MnFe (space group #123) by MEAM (force field) → ΔE_mix vs. Fm-3m Fe and Fm-3m Mn -19.16 meV/atom